crystal & symmetry & system & functional & result & experiment \\
\hline
ZrN & P63/mmc & -4.5% biaxial strain in the (0001) plane, other dimensions held & PET-OMat-S (machine-learned potential) & lowest zone-center optical phonon frequency (negative if imaginary) 193.7 cm-1 & - \\
ordered InP0.5Sb0.5 & No. 156 & +1% [0001] uniaxial strain & DFT-PBE & lowest zone-center optical phonon frequency (negative if imaginary) 38.51 cm-1 & - \\
intermetallic Ni2AgCuSn4 & No. 10 & - & SevenNet-l3i5 (machine-learned potential) & lowest zone-center optical phonon frequency (negative if imaginary) 37.21 cm-1 & - \\
MgZn3O4 & I-42m & +1.5% biaxial strain in the (100) plane & DFT-PBE & lowest zone-center optical phonon frequency (negative if imaginary) 134.3 cm-1 & - \\
rhombohedral molybdenum(IV) sulfide & - & -3% isotropic strain within the (0001) plane & PBE+D3(BJ) & lowest zone-center optical phonon frequency (negative if imaginary) 292.0 cm-1; average high-frequency dielectric constant 12.69 & unstrained MoS2 (2H, P63/mmc): electronic permittivity = 15.2 (in the basal plane, 298 K, Lorentz oscillator reflectance fit) \\
C2 I1 Sc3 & No. 164 & - & SevenNet-0 (machine-learned potential) & lowest zone-center optical phonon frequency (negative if imaginary) 68.00 cm-1 & - \\
D022 niobium trialuminide & - & shear strain of +2.25% between the [110] and [001] directions & DFT-PBEsol & lowest zone-center optical phonon frequency (negative if imaginary) 174.0 cm-1 & - \\
ordered Sn0.25Si0.75 & No. 156 & +1.2% [1-100] uniaxial strain & GFN1-xTB (tight binding) & lowest zone-center optical phonon frequency (negative if imaginary) 54.05 cm-1 & - \\
TaMoCo2 & Cmmm & +2.4% shear strain between [001] and [100] & DFT-PBEsol & lowest zone-center optical phonon frequency (negative if imaginary) 64.94 cm-1 & - \\
Ba2PbZrO6 (barium lead zirconium oxide) & No. 123 & - & MACE-MPA-0 (machine-learned potential) & lowest zone-center optical phonon frequency (negative if imaginary) -60.51 cm-1 & - \\
Ga1 P2 Sb1 & No. 115 & keeping the GaAlP2 lattice & DFT-PBEsol & lowest zone-center optical phonon frequency (negative if imaginary) -97.35 cm-1 & - \\
ordered Hg0.8Zn0.2Te & No. 119 & - & Stillinger-Weber (force field) & lowest zone-center optical phonon frequency (negative if imaginary) 28.87 cm-1 & - \\
Sn8SiC & Imm2 & - & PET-OMAD-S (machine-learned potential) & lowest zone-center optical phonon frequency (negative if imaginary) 18.49 cm-1 & - \\
intermetallic BaMg4La & No. 216 & - & PET-MAD-S 1.6 (machine-learned potential) & lowest zone-center optical phonon frequency (negative if imaginary) 69.47 cm-1 & - \\
Cd2HgS3 (cadmium mercury sulfide) & No. 44 & - & DFT-PBE & lowest zone-center optical phonon frequency (negative if imaginary) 32.09 cm-1 & - \\
hexagonal tungsten monocarbide & - & shear strain of +2.4% between the [1-100] and [11-20] directions & rev-vdW-DF2 & lowest zone-center optical phonon frequency (negative if imaginary) 586.0 cm-1 & - \\
CuAu-ordered InGaP2 & P-4m2 & - & revPBE+D3(BJ) & lowest zone-center optical phonon frequency (negative if imaginary) 73.82 cm-1 & - \\
AuCu3-type ThSn3 & Pm-3m & - & DFT-PBEsol & lowest zone-center optical phonon frequency (negative if imaginary) 78.49 cm-1 & - \\
YScAlN3 & Imm2 & - & MACE-MPA-0 (machine-learned potential) & lowest zone-center optical phonon frequency (negative if imaginary) -262.3 cm-1 & - \\
Pt3Au & Pm-3m & - & WC & lowest zone-center optical phonon frequency (negative if imaginary) 124.5 cm-1 & - \\
MgI2 (magnesium diiodide) & - & isolated sheet, uniaxial strain of +1.6% in the sheet plane, transverse to the shortest primitive vector & MACE-MPA-0 (machine-learned potential) & lowest zone-center optical phonon frequency (negative if imaginary) 56.97 cm-1 & - \\
Cd3 Mg1 S2 Se2 & No. 35 & - & MACE-MPA-0+D3(BJ) (machine-learned potential) & lowest zone-center optical phonon frequency (negative if imaginary) 37.23 cm-1 & - \\
KLiTa2O6 (potassium lithium tantalum oxide) & No. 25 & - & MACE-MPA-0 (machine-learned potential) & lowest zone-center optical phonon frequency (negative if imaginary) 71.66 cm-1 & - \\
BaPbSn2O6 (barium lead tin oxide) & No. 123 & - & DFT-PBEsol & lowest zone-center optical phonon frequency (negative if imaginary) -83.18 cm-1 & - \\